tetragonal Nb2Zr2CN3 (#139), at 10 GPa; LDA; DOS near EF (about ±0.2 eV): 0.362 states/eV per atom